First-principles data

Q: What does r²SCAN give for BSi2P (space group I-42d)?
A: The direction-averaged hole mass m_h (harmonic mean) is 0.285 m0.